Calculated properties

At the r²SCAN+rVV10 level, Sc3ZrRu2CuCd in C2/m shows a formation enthalpy of -0.45 eV/atom. At the r2SCAN level, Ba$_{2}$Ag(PO$_{4}$)$_{2}$ in P2$_{1}$/c shows a net spin moment of 0.00 μB per atom. At the r²SCAN+rVV10 level, Bi$_{4}$O$_{5}$S in C2/m shows a net spin moment of 0.00 μB per atom. According to r2SCAN, CrAuAl2 in P-3m1 has a D$_{calc}$ of 7.51 g/cm³, a signed distance to the hull of all other phases (positive above) of 4 meV per atom, a cohesive energy of 3.88 eV/atom and an electronic density of states at the Fermi level N(E$_{F}$) of 0.23 per eV per atom. According to r2SCAN, LaYO$_{3}$ in Ibca has a G-modulus of 51 GPa and an elastic modulus (E) of 136 GPa. At the r2SCAN level, AlHf3N5 in Cmcm shows a calculated minimum direct band gap of 0.71 eV. According to r2SCAN, KBaMn4Cu2As5 in I4mm has a D$_{calc}$ of 5.32 g/cm³, a signed distance to the hull of all other phases (positive above) of 81 meV per atom, a cohesive energy of 3.47 eV/atom and an electronic density of states at the Fermi level N(E$_{F}$) of 0.38 per eV per atom. At the r2SCAN level, BeCO$_{3}$ in R-3c shows a V/N of 7.2 Å³/atom. At the r²SCAN+U level, LaCoInO5 in P21/c shows a calculated band gap of 1.03 eV. According to PBEsol, the AcFeNi$_{2}$(0001) surface in R-3m has an electron work function of 2.22 eV. At the r2SCAN level, Ti3MnC in P4/nmm shows a V/N of 13.9 Å³/atom. According to r2SCAN, LiFeTe$_{2}$ in P-3m1 has a net spin moment of 0.00 μB per atom.